First-principles data

With PBEsol ΔSCF on r2SCAN+rVV10 geometries, we obtain for a Hf atom (in C6H18HfN3; bonded to 3 N, and to N and 2 O of the surface) of the adsorbed product of the step N-H* + Hf(NMe2)4 → N-Hf(NMe2)3* + HNMe2 on aminated monoclinic HfO2(001), with 3.8 bridging NH2 and 3.8 bridging OH per nm² (coverage 0.95 per nm²) (remark: its lab check passed, but had no case like this; the surface is metastable, as it has a lower form; its calibration, in a metal, may not carry over; the product may have lower forms; less sure for a transition metal in a compound) a core-level Hf 4f7/2 binding energy (from the vacuum level of the adsorbate-free surface, calibrated to one measured line) of 19.52 eV.